Computed values

At the LDA level, Pb(Li) in anhydrous lithium hydroxide (#129) (-1% biaxial strain in the (001) plane, 1/8 doping) (remark: doubtful) shows a net μ_spin per cell of 0.010 μ_B and a largest local magnetic moment (spin contribution) of 0.001 μ_B.
According to PBE, Al substituting for Si in SiO2 (R32) (1 in 9) has a net μ_spin per cell of 1.001 μ_B and a largest local magnetic moment (spin contribution) of 0.158 μ_B.
At the r2SCAN+rVV10 level, Va(Si)^{×} (site 1 of 2) in HfZrSi2O8 (#119) (periodic cell with 36 atoms) shows a net μ_spin per cell of 4 μ_B and a largest local magnetic moment (spin contribution) of 0.760 μ_B.
At the r²SCAN level, H(i)^{×} in BeZnSe2 (#160) (periodic cell with 28 atoms) shows a net μ_spin per cell of 1 μ_B and a largest local magnetic moment (spin contribution) of 0.256 μ_B.
According to PBEsol, a neutral Ge vacancy (site 1 of 3) in Ge3Si3N8 (Pm) (28-atom cell) has a net μ_spin per cell of 4 μ_B and a largest local magnetic moment (spin contribution) of 0.360 μ_B.
According to r2SCAN+D3(BJ), Zn(Cu) in CsCuO2 (#63) (with 25% zinc) has a net μ_spin per cell of 1 μ_B and a largest local magnetic moment (spin contribution) of 0.162 μ_B.
At the HSE06 level, F(O) (next to 2 Ru) in Ba2HfRuO6 (#123) (with 16.7% fluorine) (remark: not the ground state; doubtful) shows a net μ_spin per cell of 0.999 μ_B and a largest local magnetic moment (spin contribution) of 0.775 μ_B.
According to PBE, Te(I) (4-fold site) in Na4BaS2I2 (#123) (with 12.5% tellurium) has a net μ_spin per cell of 0.981 μ_B and a largest local magnetic moment (spin contribution) of 0.204 μ_B.